DFT results

r2SCAN+D3(BJ) run on ordered GaTe0.75Se0.25 in P3m1 finished: mh* (harmonic average over directions) = 0.254 m₀